Crystal	Case	Theory	Minimum non-bonding separation of adsorbate F from surface Si [Å]	Largest adsorption-induced change in Si-F bond length [Å]
SiMe3F adsorbed on α-quartz SiO2(0001) with 9.7 geminal silanols per nm²	coverage 0.70 per nm², intact	r2SCAN+rVV10	3.10	0.015